We ran PBEsol+SOC + Landauer transport on the Σ67 (972)[-111] symmetric tilt grain boundary in fcc Ir (remark: the same calculation in r2SCAN missed its lab check) and found that its RA product is 0.517 fΩ m², its mean reflection coefficient for electrons is 49.8 % and its G/A (Landauer) is 0.9640 ×10¹⁵ S/m².

When the Σ7 (321)[-111] symmetric tilt grain boundary in CsCl-type NiAl is calculated with PBEsol + Landauer transport (remark: the same calculation in r2SCAN missed its lab check on pure metals' clean boundaries), the RA product is 0.711 fΩ m², the mean reflection coefficient for electrons is 42.7 % and the G/A (Landauer) is 0.6008 ×10¹⁵ S/m².